At the PBEsol level, the band of the Si-O stretch of OH bonded to Si (the lower in wavenumber of 2 such; one mode per cell) at the reacting site after the step O-H* + SiMe2(NMe2)2 → O-SiMe(NMe2)2* + CH4 on hydroxylated α-cristobalite SiO2(101) (single silanols, 4.9 OH/nm²) (1.6 nm² surface cell) (remark: the product may have lower forms) shows an average length of the bonds undergoing the stretching vibration of 1.642 Å.